DFT results

* clean (110) surface of tungsten, SiH2I2 adsorbed on a full inhibitor layer of butanethiol (bound by BuSH → C4H9S* + ½ H2; 6.1 per nm²), at a gas pressure of 10 Pa, in a 1.48 nm² simulation cell: transition-state theory on optB88-vdW//r2SCAN+rVV10 (remark: not checked against measurements; with estimated vibrations) base-10 logarithm of the equilibrium fractional coverage of the intact adsorbate at 400 °C, without reactions -10.8
* bare Co(0001), reaction HfCl4 → HfCl3* + Cl* at a full inhibitor layer of trimethoxy(propyl)silane (bound by Si(nPr)(OMe)3 → SiC6H15O3* + ½ H2; 1.4 per nm²), 1.47 nm² cell, gas at 10 Pa: transition-state theory on optB88-vdW//r2SCAN+rVV10 (remark: not checked against measurements; a higher saddle may lie on the way; no saddle was found; the product can fall back, so it assumes a further step that takes 1 s; the products lie above the transition state; with estimated vibrations) common logarithm of the net per-site reaction rate in s⁻¹ at 150 °C, competition from other reactions ignored -11.7, common logarithm of the net per-site reaction rate in s⁻¹ at 250 °C, competition from other reactions ignored -9.5, common logarithm of the net per-site reaction rate in s⁻¹ at 350 °C, competition from other reactions ignored -8.0
* bare amorphous HfO2, tricarbonyl(trimethylenemethane)ruthenium adsorbed, 1.19 nm² cell: ωB97M-V//r2SCAN+rVV10 (remark: not checked against measurements; one patch of a glass that a learned potential made; the adsorbed molecule has a nearly broken bond) molecular adsorption energy (negative if bound) -1.16 eV
* Si0.5Ge0.5(100)-(2×1):H (1 H per dimer atom), reaction Si-H* + MoF6 → Si-F* + MoHF5, at a gas pressure of 10 Pa, in a 1.22 nm² simulation cell: transition-state theory on HSE06-D3(BJ)//r2SCAN+rVV10 (remark: r2SCAN+rVV10 missed its lab check on sticking probabilities; an electron probably moves on adsorption; its electronic state is in doubt; one random arrangement of the alloy; the path was followed in a higher electronic state) common logarithm of the net per-site reaction rate in s⁻¹ at 150 °C, competition from other reactions ignored -4.6, common logarithm of the net per-site reaction rate in s⁻¹ at 250 °C, competition from other reactions ignored -3.7, common logarithm of the net per-site reaction rate in s⁻¹ at 350 °C, competition from other reactions ignored -3.0, common logarithm of the net per-site reaction rate in s⁻¹ at 450 °C, competition from other reactions ignored -2.6
* clean (111) surface of rhodium, bis(ethylcyclopentadienyl)ruthenium adsorbed on a full inhibitor layer of butanethiol (bound by BuSH → C4H9S* + ½ H2; 7.0 per nm²), less one molecule per cell,, supercell area of 0.99 nm²: r2SCAN+rVV10 (remark: not checked against measurements; r2SCAN+rVV10's magnetism here may be an artefact; the reference layer relaxed to a lower form) molecular adsorption energy (negative if bound) -0.72 eV
* methyl-terminated amorphous SiO2 with residual OH (2.8 Si-CH3 and 1.4 OH per nm²), a model of SiOCH, reaction C4H11O3Si* + H2 → Si(nBu)(OH)3 + H* at a full inhibitor layer of butyltrihydroxysilane (bound by Si(nBu)(OH)3 → SiC4H11O3* + H*; 2.8 per nm²), supercell area of 1.45 nm²: r2SCAN+rVV10 (remark: one patch of a glass that a learned potential made; the slab may have a lower form) d_TS(H–O) of the bond formed in the reaction 1.10 angstrom, d_TS(H–Si) of the bond formed in the reaction 1.82 angstrom, interatomic H–H distance at the TS for a bond that breaks 1.19 angstrom, d_TS(O–Si) of the bond cleaved in the reaction 1.78 angstrom, minimum possible magnitude of the transition state's imaginary frequency 1031 1/cm, zero-point energy of the transition state less that of the separated reactants 0.10 eV
* bare Ru(0001), reaction Hf(MeCp)2Me(OMe) → C14H19HfO* + H* (by C-H scission; Hf(MeCp)2Me(OMe) = methoxo(methyl)bis(methylcyclopentadienyl)hafnium), 1.01 nm² cell: RPBE//r2SCAN+rVV10 (remark: r2SCAN+rVV10 missed its lab check on barriers; crowded by its periodic images; other bonds change too) apparent activation energy relative to the separated reactants 1.51 eV
* bare Ru(0001) versus amorphous HfO2 with 6.7 F per nm², initial uptake of tricarbonyl(2,3-dimethylbutadiene)ruthenium with no inhibitor, precursor at 10 Pa: transition-state theory on r2SCAN+rVV10 (no better than guessing on published processes) (remark: this method missed its lab check on sticking probabilities; first steps on ideal surfaces, not a film's selectivity; one patch of a glass that a learned potential made; the slab has a lower form; this approach missed its lab check on selectivity; uptake on Ru(0001) may be too high) log10 of the uptake rate on Ru(0001) over that on fluorinated HfO2 at 150 °C 8.0, log10 of the uptake rate on Ru(0001) over that on fluorinated HfO2 at 250 °C 7.5, log10 of the uptake rate on Ru(0001) over that on fluorinated HfO2 at 350 °C 7.2
* amorphous WO3 with 4.1 OH per nm² (a model of tungsten's native oxide), carrying the product of Mo(C6H6)2 → Mo(C6H6)* + C6H6, reaction Mo(C6H6)* + H2 → MoH(C6H6)* + H* (with that H on an atom that held the fragment), 1.46 nm² cell: r2SCAN+rVV10 (remark: not checked against measurements; a higher saddle may lie on the way; a lower path may exist; a spin crossing wasn't calculated; its electronic state is in doubt; one patch of a glass that a learned potential made; the precursor's own reaction is doubtful) activation energy from the adsorbed state 1.10 eV, apparent activation energy relative to the separated reactants 1.00 eV
* clean (111) surface of platinum, reaction C2H5O* + H2O → EtOH + OH* at a full inhibitor layer of ethanol (bound by EtOH → C2H5O* + ½ H2; 4.2 per nm²), supercell area of 1.67 nm²: RPBE//r2SCAN+rVV10 (remark: r2SCAN+rVV10 missed its lab check on layers' densities and losses; other bonds change too) activation energy from the adsorbed state 1.43 eV, apparent activation energy relative to the separated reactants 1.32 eV, ΔE_r for forming the adsorbed products from the non-interacting reactants 0.33 eV, overall reaction energy, separated reactants to separated products -0.03 eV, energy cost of desorbing the volatile by-product -0.36 eV
* bare (100) face of TiN, reaction MoF6 → MoF5* + F* at a full inhibitor layer of acetic acid (bound by AcOH → C2H3O2* + ½ H2; 5.6 per nm²), at a gas pressure of 10 Pa, in a 1.78 nm² simulation cell: transition-state theory on r2SCAN+rVV10 (remark: not checked against measurements; each molecule is taken to wait as the bound ion; from a constrained structure, not a true saddle; other bonds change too; the inhibitors move aside, over an unknown barrier; the top may be a constrained point on the way into the layer; with estimated vibrations) log10(k_rev/s⁻¹) at 400 °C 3.5
* clean (111) surface of copper, HfCl4 adsorbed on a full inhibitor layer of phenylphosphonic acid (bound by PhPO3H2 → PC6H6O3* + ½ H2; 4.7 per nm²), less one molecule per cell,, at a gas pressure of 10 Pa, in a 1.48 nm² simulation cell: transition-state theory on rev-vdW-DF2//r2SCAN+rVV10 (remark: not checked against measurements; it binds more strongly between the inhibitors; with estimated vibrations) base-10 logarithm of the equilibrium fractional coverage of the intact adsorbate at 250 °C, without reactions -8.8